Computed values

GaSnO3 (P-31m) | PBEsol, with HSE06's band energies | product of the electron mobility and the 3/2 power of the relative DOS effective mass: 29 cm² V⁻¹ s⁻¹ | electron mobility along the c axis: 200 cm² V⁻¹ s⁻¹
LiAgGa₂Te₄ (I4̄, tetragonal) | PBEsol, with HSE06's band energies | product of the electron mobility and the 3/2 power of the relative DOS effective mass: 57 cm² V⁻¹ s⁻¹ | electron mobility along the c axis of a tetragonal, trigonal or hexagonal crystal: 820 cm² V⁻¹ s⁻¹
Li2SrSnTe4 (I-42m) | PBEsol, with HSE06's band energies | product of the electron mobility and the 3/2 power of the relative DOS effective mass: 20 cm² V⁻¹ s⁻¹ | electron mobility along the c axis of a tetragonal, trigonal or hexagonal crystal: 110 cm² V⁻¹ s⁻¹
CdZnS2 (P-4m2) | PBEsol, with HSE06's band energies | product of the electron mobility and the 3/2 power of the relative DOS effective mass: 32 cm² V⁻¹ s⁻¹ | electron mobility along the c axis of a tetragonal, trigonal or hexagonal crystal: 390 cm² V⁻¹ s⁻¹
MgBeSe2 (I-42d) | PBEsol, with HSE06's band energies | product of the electron mobility and the 3/2 power of the relative DOS effective mass: 47 cm² V⁻¹ s⁻¹ | electron mobility along the c axis: 160 cm² V⁻¹ s⁻¹
BeSiP₂ (I4̄2d, tetragonal) | PBEsol, with HSE06's band energies | product of the electron mobility and the 3/2 power of the relative DOS effective mass: 430 cm² V⁻¹ s⁻¹ | electron mobility along the c axis of a tetragonal, trigonal or hexagonal crystal: 530 cm² V⁻¹ s⁻¹
AgCd₂AlTe₄ (I4̄2m, tetragonal) | PBEsol, with HSE06's band energies | product of the electron mobility and the 3/2 power of the relative DOS effective mass: 45 cm² V⁻¹ s⁻¹ | electron mobility along the c axis: 1000 cm² V⁻¹ s⁻¹
ordered Cd₀.₅Zn₀.₅SiP₂ (I4̄, tetragonal) | PBEsol, with HSE06's band energies | product of the electron mobility and the 3/2 power of the relative DOS effective mass: 150 cm² V⁻¹ s⁻¹ | electron mobility along the c axis: 260 cm² V⁻¹ s⁻¹